First-principles data

formula  space group  functional  remark  formation energy from the elements [eV/atom]
TiPtSTe<sub>3</sub>  Pm  PBE+D3(BJ)  -  -0.63
Nb<sub>2</sub>CN  P4/mmm  GGA-PBEsol  -  -0.94
In<sub>2</sub>AlNAs<sub>2</sub>  Imm2  GGA-PBE  -  -0.13
Ga6As2PSb3  P31m  PBE+D3(BJ)  doubtful: it includes the strain energy of another functional's geometry  -0.17
Ga<sub>5</sub>P<sub>2</sub>As<sub>3</sub>  Imm2  PET-OMAD-S+D3(BJ) (machine-learned potential)  -  -0.31
orthorhombic RuB<sub>2</sub>  -  r²SCAN  -  -0.31
H4MnO2Br2  C2/m  GGA-PBE  -  -0.97
CoNi2Si6  Immm  GGA-PBE  doubtful: it includes the strain energy of another functional's geometry  -0.38